Calculated properties

| compound | symmetry | system | functional | result |
|---|---|---|---|---|
| InRb3S3 | C2/m | - | r2SCAN+rVV10 | formation energy -1.3 eV/atom |
| ScAgP2Se6 | P-31c | conduction electrons | HSE06 with spin–orbit coupling | Seebeck coefficient at 900 K (doping 1e+18 per cm³) -762 μV/K; Seebeck coefficient at 900 K (doping 1e+19 per cm³) -564 μV/K; Seebeck coefficient at 900 K (doping 1e+20 per cm³) -365 μV/K; Seebeck coefficient at 900 K (doping 1e+21 per cm³) -163 μV/K |
| MgCo6P4 | P-6m2 | - | DFT-r2SCAN | rms displacement along one axis at 0 K (Mg) 0.056 Å; rms displacement along one axis at 0 K (Co) 0.038 Å; rms displacement along one axis at 0 K (P) 0.042 Å |
| clinopyroxene zinc metasilicate | C2/c | - | DFT-r2SCAN | Frohlich binding (hole) 359 meV; Frohlich binding (electron) 133 meV |